Calculated properties

compound	symmetry	functional	remark	ΔEf [eV per atom]
Ti2NiSi2	No. 127	optB88-vdW	-	-0.68
AuPd2SnBi	No. 156	DFT (r2SCAN)	-	-0.01
ordered Cd0.125Zn0.875S0.875Se0.125	No. 156	DFT-PBEsol	-	-0.75
LiLa2RuO6	No. 12	hybrid DFT (HSE06)	-	-2.59
BaLi2O2	No. 141	MACE-MPA-0 (machine-learned potential)	-	-2.01
K7CuO4	No. 44	DFT (r2SCAN)	-	-1.00
AlBiTe	Cmc21	rSCAN	doubtful: it includes the strain energy of another functional's geometry	-0.16
In2B2As3Sb	No. 42	RPA@r²SCAN	-	0.17